Computed values

compound	symmetry	system	functional	result	experiment
BaTi$_{12}$Tc$_{10}$Bi$_{2}$	P4/mmm, no. 123	-	r2SCAN	net magnetic moment μ 0.0 μB per atom	-
Pt$_{5}$Ag	Pmmn, no. 59	-	r2SCAN	shear modulus of elasticity 54 GPa; E 149 GPa	-
AlP	P42/mnm	-	r²SCAN+rVV10	theoretical band gap E$_{g}$ 2.1 eV	AlP (sphalerite, F-43m): band gap = 2.5 eV (298 K)
ThAgAsO	Cmme, no. 67	-	r2SCAN	mean atomic volume 19 Å³/atom	-
CuUVO$_{6}$	P2$_{1}$/c, no. 14	-	r2SCAN	mean atomic volume 17 Å³/atom	-
α-PbO2-type germania	-	-	r²SCAN+rVV10	net magnetic moment μ 0.0 μB per atom	-
V$_{2}$TeO$_{7}$	P2$_{1}$2$_{1}$2$_{1}$, no. 19	-	r2SCAN	self-trapping energy of the hole polaron 1.01 eV; position of the hole polaron level relative to the valence band edge 2.44 eV	-
Na$_{2}$CuBeAl$_{3}$Si$_{2}$	Imm2, no. 44	-	r2SCAN	E$_{f}$ -0.1 eV atom⁻¹	-
Au2AsP2	C2/m	-	r2SCAN	mean atomic volume 20 Å³/atom	-
Li$_{6}$O$_{2}$Te	Pbam, no. 55	-	HSE06	E$_{f}$ -1.6 eV atom⁻¹	-
(011) Ti$_{2}$B$_{2}$O$_{7}$ surface	C2/c, no. 15	-	r2SCAN	specific surface energy 0.6 J m-2	-
BiGeBO$_{5}$	P3$_{1}$, no. 144	-	r2SCAN	crystallographic density D$_{x}$ 6.58 g/cm^3; cohesive energy of the solid 5.21 eV atom⁻¹	-
VMoReN3	R-3m	(0001) surface	r2SCAN	WF 7.2 eV	-
Fe$_{2}$CoPt	Fm$\bar{3}$m, no. 225	-	r2SCAN	crystallographic density D$_{x}$ 11.70 g/cm^3; cohesive energy of the solid 5.10 eV atom⁻¹; N(E$_{F}$) 1.019 per eV per atom	-
AgCuZnSiS4	P21/c	(120) surface	the study of adsorption in HSE06 (starting from r²SCAN's structures)	HSE06 adsorption energy of CO -0.52 eV	-
CaNi$_{4}$O$_{8}$	P6$_{3}$/mmc, no. 194	-	r²SCAN+U+rVV10	net magnetic moment μ 0.0 μB per atom	-